Computed values

Within HSE12s+SOC, orthorhombic HfCoZn [Cmcm, No. 63] (+0.75% [100] uniaxial strain) is found to have a calculated band gap of 0.00 eV.
Within PET-MAD-S 1.6 (machine-learned potential), HfIn2 [P4/mmm] is found to have a shear modulus (Hill average) of 32.11 GPa, a Young's modulus (Hill average) of 84.33 GPa, an elastic constant C11 of 129.7 GPa, an elastic constant C12 of 26.62 GPa, an elastic constant C13 of 50.68 GPa and an elastic constant C33 of 178.6 GPa.
Within PET-OMAD-S (machine-learned potential), Ca2LuWO6 [C2/m] is found to have a shear modulus (Hill average) of 39.16 GPa, a Young's modulus (Hill average) of 107.6 GPa, a Poisson's ratio (Hill average) of 0.374, a longitudinal speed of sound in a polycrystal of 5.281 km/s, a transverse speed of sound in a polycrystal of 2.370 km/s and an elastic Debye temperature of 340.8 K.
Within r2SCAN+SOC, tetragonal YCuAu2 [I4/mmm, No. 139] (remark: doubtful: it includes the strain energy of another functional's geometry) is found to have an energy of formation of -0.54 eV/atom.